Na3TeF (Pm-3m), -2.4% biaxial strain in the (001) plane
functional: r2SCAN meta-GGA
remark: without LO-TO splitting
top optical phonon: 292 cm-1

A15 V3Au, +0.8% biaxial strain in the (110) plane
functional: HSE06 hybrid DFT
remark: without LO-TO splitting
top optical phonon: 275 cm-1

Ni2Ga2Sn (P-3m1)
functional: r2SCAN meta-GGA
remark: without LO-TO splitting
top optical phonon: 265 cm-1

Ni2MoWGe4Si4 (C222)
functional: GGA-PBEsol
remark: without LO-TO splitting
top optical phonon: 353 cm-1

SnGe2Si5 (Pmm2), -2.4% biaxial strain in the (100) plane
functional: PET-OMat-S (machine-learned potential)
remark: without LO-TO splitting
top optical phonon: 480 cm-1

ZrIrBi (F-43m)
functional: GGA-PBEsol
remark: without LO-TO splitting
top optical phonon: 182 cm-1

LaAuSn (F-43m)
functional: r2SCAN meta-GGA
remark: without LO-TO splitting
top optical phonon: 136 cm-1

Ba4SSe3 (Cmmm), +2.4% biaxial strain in the (100) plane
functional: r2SCAN meta-GGA
remark: without LO-TO splitting
top optical phonon: 173 cm-1

SiSTe (R-3m), -0.75% biaxial strain in the (0001) plane
functional: r2SCAN+D3(BJ)
remark: without LO-TO splitting
top optical phonon: 441 cm-1

Li2AgPS4 (I-42m)
functional: GGA-PBEsol
remark: without LO-TO splitting
top optical phonon: 523 cm-1

ScSbO4 (Cmmm)
functional: MACE-MPA-0 (machine-learned potential)
remark: without LO-TO splitting
top optical phonon: 714 cm-1

Cu2Ga2STe3 (C2), +1% biaxial strain in the (001) plane
functional: PET-MAD-S 1.6 (machine-learned potential)
remark: without LO-TO splitting
top optical phonon: 285 cm-1